Simulation summary

Within DFT (PBEsol), the (001) surface of CaO2 in Immm (13.7 Å film) is found to have a γ_surf of 0.75 J m-2.
Within DFT (PBEsol), the (101) surface of Au2In in I4/mcm (6.8 Å film) is found to have a γ_surf of 0.76 J m-2.
Within EAM (force field), the (010) surface of ZrPt4Pd in Cmcm (11.9 Å film) is found to have a γ_surf of 1.76 J m-2.
Within vdW-DF-cx, an orthorhombic Sc6Ru5Co(0 0 1) slab in Immm (20.0 Å film) (remark: doubtful: it includes the strain energy of another functional's geometry) is found to have a γ_surf of 2.31 J m-2.
a cubic CaTiF6(0 0 1) slab in Fm-3m (8.2 Å film) was studied in r²SCAN+D3(BJ), where its γ_surf equals 0.35 J m-2.
Within MACE-MPA-0 (machine-learned potential), the (100) surface of USbTe in P4/nmm (8.5 Å film) is found to have a γ_surf of 0.74 J m-2.
Within HISS, the (001) surface of Mg2PdSn2 in I41/amd (4.9 Å film) (remark: doubtful: it includes the strain energy of another functional's geometry) is found to have a γ_surf of 0.88 J m-2.
The (111) surface of Na2PdH6 in Fm-3m (8.3 Å film) was studied in DFT (r2SCAN), where its γ_surf equals 0.21 J m-2.